{"compound": "B1 O4 W1", "space_group": "I-4", "method": "r2SCAN", "cell volume per atom [Å^3/atom]": 15.7}
{"compound": "Ir1 Ti1 Zr1", "space_group": "Imma", "method": "r2SCAN", "formation energy [eV per atom]": -0.86}
{"compound": "Al1 Si1 Ta1", "space_group": "Pmn21", "system": "2 + 2 superlattice", "method": "PBEsol", "formation energy [eV per atom]": -0.28}
{"compound": "MoNi3Cu2Pd2", "space_group": "Pm", "system": "2 + 2 superlattice", "method": "r2SCAN+rVV10", "DOS within ~0.4 eV of E_F [states/eV per atom]": 0.923}